Formula	Space group	Case	Theory	Remark	Result	experiment
hexagonal La2O3	P-3m1	(0001) surface, 6.2 Å film	revPBE	-	EA 1.58 eV	La2O3 (P-3m1): electron affinity 1.9 eV
InAlN2	R3m	neutral Al-on-In antisite defect, 28-atom supercell	HSE06@PBE	-	calculated maximum gap around the Fermi energy 2.173 eV; calculated occupied-unoccupied gap 2.173 eV	Al0.5In0.5N (alloy, wurtzite, P63mc): optical gap 2.56 eV (film, sputtered on sapphire, degenerate n-type 10^20-10^21 cm-3, Burstein-Moss shifted)
SnTi4GeO12	C222	-	r2SCAN	doubtful: it includes the strain energy of another functional's geometry	formation energy per atom -2.67 eV per atom	-
Zr3HfO8	Immm	-	HSE06@PBE	-	calculated maximum gap around the Fermi energy 5.563 eV; calculated occupied-unoccupied gap 5.563 eV	-